LDA run on polar Pca2₁ phase of Hf₀.₅Zr₀.₅O₂ with 3.12 cat.% Sr and compensating vacancies on 1.56% of O sites, clamped to the polar phase's (111) plane at 0% biaxial strain, in its own lowest orientation, one quasi-random Zr16Hf15SrO63 cell (remark: not checked against measurements) finished: energy relative to the polar Pca21 film = 0.0 meV per formula unit
r2SCAN run on initially bare amorphous HfO2, then modified (added HF: 15.1 per nm²), recoil ejection of HfF3 from the surface, kick along the outward normal to the group HfF3 as a whole, which has 3 Hf-F bonds to the surface and whose Hf lies 1.54 Å below the highest atom, 1.19 nm² cell at 0 K (remark: a learned potential made the glass) finished: mean length of its Hf-F bonds to the surface (before the kick) = 2.07 Å, mean Hf-F bond length within the group (before the kick) = 1.94 Å, total Bader charge of the group (before the kick) = 0.64 e, Bader charge of the kicked Hf (before the kick) = 2.79 e, mean Bader charge of the F bonded to it (before the kick) = -0.75 e
r2SCAN run on hydrogen interstitial close to the amorphous Al₂O₃/amorphous SiO₂ interface, 4.7 Å into the amorphous SiO2 from interface 1, bonded to 1 O at charge +1, bonded to 1 Si at charge -1, Fermi level at the VBM of amorphous Al2O3, against H2 molecules (remark: one site in one model; the H stays a proton, with its electrons on the stack's own atoms; not converged with the cell's size; not checked against measurements) finished: formation energy (charge 0) = 1.69 eV
PBEsol run on Sb diffusion along the Σ11 (113)[11̄0] symmetric tilt grain boundary in fcc Ir (remark: the same calculation in r2SCAN missed its lab check) finished: migration barrier of the pair of substitutional Sb and a vacancy on Ir sites (along [1-10]) = 2.02 eV, migration barrier of the pair of substitutional Sb and a vacancy on Ir sites (along [33-2]) = 3.24 eV